Simulation summary

| Compound | Space group | System | Method | Remark | E_vac − E_VBM [eV] |
|---|---|---|---|---|---|
| CsKCd2P2(11-20) surface | P-3m1 | slab thickness = 6.6 Å | PBEsol+D3(BJ) | - | 3.7 |
| AgAuAl2O4 | P-6m2 | (11-20) surface, 4.3 Å film | vdW-DF-C09 | - | 4.8 |
| Y3ScC2Se2(11-20) surface | P3m1 | slab thickness = 7.3 Å | DFT-LDA | - | 4.0 |
| In6Ga2TeSe7 | Cm | sheet, 2 layers | r²SCAN+D4+SOC | doubtful | 5.6 |
| γ-tellurium dioxide(100) surface | - | slab thickness = 8.6 Å | HSE06 hybrid DFT | - | 7.4 |
| ZrSn2S2Se4 | Cm | nanosheet, N = 2 layers | DFT-LDA | doubtful | 6.2 |
| lithium metaplumbate | - | slab model of the (010) surface, t ≈ 14 Å, outermost Pb atoms replaced with Zr | DFT (PBEsol) | - | 5.6 |
| Fr2SnI4(100) surface | I4/mmm | slab thickness = 15.3 Å | HSE06 hybrid DFT | - | 5.0 |
| geikielite (MgTiO3) | R-3 | (10-11) surface, 16.7 Å film | HSE06 hybrid DFT | - | 7.3 |
| CdSiN2(010) surface | Pna21 | slab thickness = 10.0 Å | HSE06 hybrid DFT | - | 6.2 |
| PbClI(100) surface | P4/nmm | slab thickness = 14.2 Å | r2SCAN meta-GGA | - | 6.6 |
| Sn4GeS5Se5 | - | neutral selenium on the sulfur site (SeS) (site 4 of 5) in a sheet, supercell of 30 atoms | N12 | doubtful | 6.1 |
| BaAg2SiSe2Te2(100) surface | C2 | slab thickness = 7.3 Å | vdW-DF-cx | - | 5.3 |
| RbHgF2Br(110) surface | P21/m | slab thickness = 15.6 Å | r2SCAN meta-GGA | - | 7.0 |
| BiSb3Te6 | - | slab model of the (010) surface, approximately 8 Å thick, indexed in the ordered unit cell, with S on the outermost Te sites | HSE06 hybrid DFT | - | 5.2 |
| Rb2RhCo2S4(110) surface | Fmmm | slab thickness = 9.8 Å | HSE06 hybrid DFT | - | 4.1 |
| rubidium tin trichloride(100) surface | P21/m | slab thickness = 16.5 Å | r2SCAN meta-GGA | - | 6.1 |
| CsHO(100) surface | Pnma | slab thickness = 11.0 Å | HSE06 hybrid DFT | - | 4.5 |
| In3NAsSb(010) surface | Cm | slab thickness = 6.1 Å | r2SCAN meta-GGA | - | 5.1 |
| NaMoF6(001) surface | Fm-3m | slab thickness = 12.6 Å | HSE06 hybrid DFT | - | 7.3 |
| KAs2(010) surface | C2/m | slab thickness = 10.9 Å | TM | - | 3.3 |
| CsVSe2(001) surface | C2/c | slab thickness = 10.6 Å | r²SCAN+rVV10 | - | 4.0 |
| BaYb2NiO5(100) surface | Immm | slab thickness = 7.4 Å | optPBE-vdW | doubtful: the cells may be in different spin or electronic states, so their differences needn't come from the stated change; 4f levels left out | 4.0 |
| KSrSb | P63/mmc | (11-20) surface, 11.5 Å film | HSE06 hybrid DFT | - | 3.0 |
| La2OSe2(110) surface | Cmc21 | slab thickness = 12.0 Å | PBEsol+D3(BJ) | - | 4.7 |
| MgZnS2(110) surface | I-42d | slab thickness = 7.8 Å | HSE06 hybrid DFT | - | 7.0 |
| Ti3Te4 | C2/m | (110) surface, 7.1 Å film | r²SCAN+SOC | - | 4.6 |
| Si2GeN4 | P21/m | (010) surface, 5.9 Å film | rSCAN | - | 6.4 |
| Mg2C | Fm-3m | (111) surface, 18.8 Å film | HSE12s | - | 3.2 |
| Ga3AlP2Sb2(11-20) surface | P3m1 | slab thickness = 10.2 Å | r2SCAN meta-GGA | - | 5.0 |
| WMo2S3Te3 | Cm | nanosheet, 1 layer thick | r²SCAN+rVV10 | doubtful | 6.0 |
| Sn2PtSe6 | C2/m | sheet, 1 layer | r2SCAN meta-GGA | - | 5.9 |